HSE06 run on h-BN (space group P63/mmc), C on N's site, at the measured lattice, charge 0, spin 1/2, about D3h symmetry, nucleus: B with 3 N at 1.45 Å, 3.32 Å from the atom with the most spin, mean of 2 alike (remark: in a test radical the isotropic part was over 25% off the all-electron value) finished: principal ¹¹B hyperfine value (smallest in size) = -0.27 MHz, principal ¹¹B hyperfine value (middle in size) = -0.27 MHz, principal ¹¹B hyperfine value (largest in size) = 1.45 MHz, core-polarization part of the isotropic ¹¹B hyperfine coupling = 0.10 MHz
HSE06 run on Si, boron–indium complex (BSi–InSi), charge -1, spin 1/2, about C3v symmetry, nucleus: B with 3 Si at 2.04 Å and 1 In at 2.46 Å, part of the defect and with the most spin (remark: in a test radical the isotropic part was over 25% off the all-electron value) finished: principal ¹¹B hyperfine value (smallest in size) = 7.03 MHz, principal ¹¹B hyperfine value (middle in size) = 7.03 MHz, principal ¹¹B hyperfine value (largest in size) = 59.7 MHz, core-polarization part of the isotropic ¹¹B hyperfine coupling = -24.1 MHz
HSE06 run on α-quartz SiO2 (space group P3221), Al on Si's site next to B on Si's site, charge -1, spin 1/2, about C1 symmetry, nucleus: B with 4 O at 1.43 to 1.53 Å, part of the defect, 1.53 Å from the atom with the most spin (remark: HSE06, which gave the structure, may spread the hole too far; in a test radical the isotropic part was over 25% off the all-electron value) finished: principal ¹¹B hyperfine value (smallest in size) = -9.93 MHz, principal ¹¹B hyperfine value (middle in size) = -18.7 MHz, principal ¹¹B hyperfine value (largest in size) = -20.6 MHz, core-polarization part of the isotropic ¹¹B hyperfine coupling = 1.86 MHz
HSE06 run on 4H-SiC, boron–carbon complex (B_Si–C_i), 4H polytype, charge 0, spin 1/2, on the hexagonal site of Si, about Cs symmetry, nucleus: B with 3 C at 1.46 to 1.58 Å, part of the defect, 1.46 Å from the atom with the most spin (remark: in a test radical the isotropic part was over 25% off the all-electron value) finished: principal ¹¹B hyperfine value (smallest in size) = -21.4 MHz, principal ¹¹B hyperfine value (middle in size) = -24.5 MHz, principal ¹¹B hyperfine value (largest in size) = -27.9 MHz, core-polarization part of the isotropic ¹¹B hyperfine coupling = 1.95 MHz
HSE06 run on β-Si3N4 (space group P6_3/m), boron–carbon complex (BSi–CSi), charge 0, spin 1/2, about C1 symmetry, nucleus: B with 4 N at 1.56 to 1.80 Å, part of the defect, 4.08 Å from the atom with the most spin (remark: in a test radical the isotropic part was over 25% off the all-electron value) finished: principal ¹¹B hyperfine value (smallest in size) = -0.32 MHz, principal ¹¹B hyperfine value (middle in size) = -0.35 MHz, principal ¹¹B hyperfine value (largest in size) = 0.58 MHz, core-polarization part of the isotropic ¹¹B hyperfine coupling = -0.01 MHz